Simulation summary

With r2SCAN+rVV10 with HSE06 band edges, we obtain for a trigonal HfS2(0001)/monoclinic AlNbO4(001) heterostructure a valence band discontinuity ΔEv (positive if higher in HfS2) of 1.40 eV and a conduction band discontinuity ΔEc (positive if higher in HfS2) of -1.86 eV.
Calculations on a tetragonal InGaAs2(100) [zincblende (110)]/cubic Ge(110) heterostructure with HSE06 hybrid DFT (remark: not checked against measurements) yield a valence band discontinuity ΔEv (positive if higher in InGaAs2) of -0.44 eV and a conduction band discontinuity ΔEc (positive if higher in InGaAs2) of -0.56 eV.
With r2SCAN+rVV10 with HSE06 band edges, we obtain for P41212 SiO2(001) on Fm-3m NaI(100) a valence band discontinuity ΔEv (positive if higher in SiO2) of -2.77 eV and a conduction band discontinuity ΔEc (positive if higher in SiO2) of 0.32 eV.
With r2SCAN+rVV10, we obtain for a cubic InP(110)/tetragonal InGaP2(112) [zincblende (110)] heterostructure, coincidence cell 2 (remark: not checked against measurements) a valence band discontinuity ΔEv (positive if higher in InP) of 0.02 eV and a conduction band discontinuity ΔEc (positive if higher in InP) of -0.31 eV.
Calculations on an orthorhombic Au2O3(110)/cubic Cu3TaSe4(100) heterostructure with r2SCAN+rVV10 with HSE06 band edges yield a valence band discontinuity ΔEv (positive if higher in Au2O3) of -0.36 eV and a conduction band discontinuity ΔEc (positive if higher in Au2O3) of -0.25 eV.
Calculations on a cubic Lu2O3(110)/cubic ZrO2(110) heterostructure with r2SCAN+rVV10 with HSE06 band edges yield a valence band discontinuity ΔEv (positive if higher in Lu2O3) of -0.27 eV and a conduction band discontinuity ΔEc (positive if higher in Lu2O3) of 0.45 eV.
Calculations on an orthorhombic BiF3(100)/tetragonal BaO2(110) heterostructure with r2SCAN+rVV10 with HSE06 band edges yield a valence band discontinuity ΔEv (positive if higher in BiF3) of -2.67 eV.
Calculations on an orthorhombic RbO(011)/rock-salt TmN(100) heterostructure with r2SCAN+rVV10 with HSE06 band edges (remark: 4f levels left out) yield a valence band discontinuity ΔEv (positive if higher in RbO) of 0.39 eV and a conduction band discontinuity ΔEc (positive if higher in RbO) of 2.96 eV.
Calculations on P-3m1 La2O2S(0001) on I4/mmm Ba4As2O(001) with r2SCAN+rVV10 with HSE06 band edges yield a valence band discontinuity ΔEv (positive if higher in La2O2S) of -2.33 eV and a conduction band discontinuity ΔEc (positive if higher in La2O2S) of 0.62 eV.
Calculations on a rhombohedral B(10-11)/trigonal MgBe2N2(0001) heterostructure with r2SCAN+rVV10 with HSE06 band edges yield a valence band discontinuity ΔEv (positive if higher in B) of 2.63 eV and a conduction band discontinuity ΔEc (positive if higher in B) of -0.75 eV.
Calculations on a rhombohedral MoS2(0001)/rhombohedral RbPrSe2(0001) heterostructure with r2SCAN+rVV10 with HSE06 band edges (remark: 4f levels left out) yield a valence band discontinuity ΔEv (positive if higher in MoS2) of -0.65 eV and a conduction band discontinuity ΔEc (positive if higher in MoS2) of -1.76 eV.
With r2SCAN+rVV10 with HSE06 band edges, we obtain for an orthorhombic PtO2(010)/cubic GaP(110) heterostructure a valence band discontinuity ΔEv (positive if higher in PtO2) of -0.49 eV and a conduction band discontinuity ΔEc (positive if higher in PtO2) of -0.59 eV.
Calculations on a fluorite-type RaF2(110)/rhombohedral Ba2BiSbO6(10-14) heterostructure with r2SCAN+rVV10 with HSE06 band edges yield a valence band discontinuity ΔEv (positive if higher in RaF2) of -3.84 eV and a conduction band discontinuity ΔEc (positive if higher in RaF2) of 1.26 eV.
With r2SCAN+rVV10 with HSE06 band edges, we obtain for a cubic AlAs(110)/tetragonal PrOBr(001) heterostructure (remark: 4f levels left out) a valence band discontinuity ΔEv (positive if higher in AlAs) of 2.04 eV and a conduction band discontinuity ΔEc (positive if higher in AlAs) of -1.36 eV.
With r2SCAN+rVV10 with HSE06 band edges, we obtain for a rhombohedral SmSI(0001)/tetragonal Ga2AsP(100) [zincblende (110)] heterostructure (remark: 4f levels left out) a valence band discontinuity ΔEv (positive if higher in SmSI) of -1.42 eV and a conduction band discontinuity ΔEc (positive if higher in SmSI) of 0.00 eV.
Calculations on a tetragonal AgGaSe2(101)/tetragonal AgAlSe2(101) heterostructure with r2SCAN+rVV10 (remark: not checked against measurements) yield a valence band discontinuity ΔEv (positive if higher in AgGaSe2) of 0.25 eV and a conduction band discontinuity ΔEc (positive if higher in AgGaSe2) of -0.70 eV.
With HSE06 hybrid DFT, we obtain for a tetragonal MgSiAs2(001)/tetragonal AlInAs2(001) [zincblende (100)] heterostructure, coincidence cell 2 (remark: not checked against measurements) a valence band discontinuity ΔEv (positive if higher in MgSiAs2) of -0.15 eV and a conduction band discontinuity ΔEc (positive if higher in MgSiAs2) of 0.18 eV.
With r2SCAN+rVV10 with dielectric-dependent hybrid r2SCAN band edges, we obtain for a cubic ZnSe(110)/tetragonal Ga2AsP(112) [zincblende (110)] heterostructure, coincidence cell 2 (remark: not checked against measurements) a valence band discontinuity ΔEv (positive if higher in ZnSe) of -1.00 eV and a conduction band discontinuity ΔEc (positive if higher in ZnSe) of -0.09 eV.
With r2SCAN+rVV10 with HSE06 band edges, we obtain for an orthorhombic RuAs2(101)/cubic CoO(100) heterostructure a valence band discontinuity ΔEv (positive if higher in RuAs2) of 0.95 eV and a conduction band discontinuity ΔEc (positive if higher in RuAs2) of -1.67 eV.
With HSE06 hybrid DFT, we obtain for a chalcopyrite MgGeP2(001)/cubic Ge(100) heterostructure (remark: this method missed its lab check) a valence band discontinuity ΔEv (positive if higher in MgGeP2) of -1.08 eV and a conduction band discontinuity ΔEc (positive if higher in MgGeP2) of 0.29 eV.
Calculations on a triclinic HfZrO4(101) [baddeleyite (-101)]/trigonal Se(10-10) heterostructure with r2SCAN+rVV10 with HSE06 band edges yield a valence band discontinuity ΔEv (positive if higher in HfZrO4) of -2.01 eV and a conduction band discontinuity ΔEc (positive if higher in HfZrO4) of 1.78 eV.
With r2SCAN+rVV10 with HSE06 band edges, we obtain for R-3 CaMgC2O6(10-14) on P2/c MgWO4(110) a valence band discontinuity ΔEv (positive if higher in CaMgC2O6) of -0.27 eV and a conduction band discontinuity ΔEc (positive if higher in CaMgC2O6) of 2.11 eV.
Calculations on a fluorite ThO2(110)/hexagonal MoS2(0001) heterostructure with r2SCAN+rVV10 with HSE06 band edges yield a valence band discontinuity ΔEv (positive if higher in ThO2) of -0.39 eV and a conduction band discontinuity ΔEc (positive if higher in ThO2) of 4.20 eV.
Calculations on F-43m GaAs(110) on F-43m AlP(110) with r2SCAN+rVV10 yield a valence band discontinuity ΔEv (positive if higher in GaAs) of 1.04 eV.
Calculations on a hexagonal MoS2(0001)/trigonal GaPO4(0001) heterostructure with r2SCAN+rVV10 with HSE06 band edges yield a valence band discontinuity ΔEv (positive if higher in MoS2) of 2.16 eV and a conduction band discontinuity ΔEc (positive if higher in MoS2) of -3.11 eV.
Calculations on a tetragonal CdSnAs2(110)/cubic CuI(110) heterostructure with r2SCAN+rVV10 with HSE06 band edges (remark: not checked against measurements) yield a valence band discontinuity ΔEv (positive if higher in CdSnAs2) of 0.38 eV and a conduction band discontinuity ΔEc (positive if higher in CdSnAs2) of -1.99 eV.
With r2SCAN+rVV10, we obtain for F-43m CdSe(100) on I-42d CdSnAs2(100), fit 3 (remark: not checked against measurements) a valence band discontinuity ΔEv (positive if higher in CdSe) of -1.07 eV and a conduction band discontinuity ΔEc (positive if higher in CdSe) of -0.15 eV.
Calculations on a trigonal BaMg2Bi2(10-11)/wurtz-stannite Cu2ZnSiS4(010) heterostructure with r2SCAN+rVV10 with HSE06 band edges yield a valence band discontinuity ΔEv (positive if higher in BaMg2Bi2) of 2.08 eV and a conduction band discontinuity ΔEc (positive if higher in BaMg2Bi2) of -0.05 eV.
With r2SCAN+rVV10 with HSE06 band edges, we obtain for a trigonal ZrS2(0001)/marcasite-type OsSb2(110) heterostructure a valence band discontinuity ΔEv (positive if higher in ZrS2) of -0.43 eV and a conduction band discontinuity ΔEc (positive if higher in ZrS2) of 0.36 eV.
Calculations on a β-TeO3(01-12)/tetragonal Ca2ZnN2(001) heterostructure with r2SCAN+rVV10 with HSE06 band edges yield a valence band discontinuity ΔEv (positive if higher in TeO3) of -2.71 eV and a conduction band discontinuity ΔEc (positive if higher in TeO3) of -1.16 eV.
With HSE06 hybrid DFT, we obtain for a cubic CuI(100)/cubic InP(100) heterostructure, coincidence cell 2 (remark: not checked against measurements) a valence band discontinuity ΔEv (positive if higher in CuI) of 0.88 eV and a conduction band discontinuity ΔEc (positive if higher in CuI) of 2.04 eV.
With r2SCAN+rVV10 with HSE06 band edges, we obtain for a monoclinic Ta2O5(100)/orthorhombic Ca2Si(001) heterostructure a valence band discontinuity ΔEv (positive if higher in Ta2O5) of -4.21 eV and a conduction band discontinuity ΔEc (positive if higher in Ta2O5) of -0.20 eV.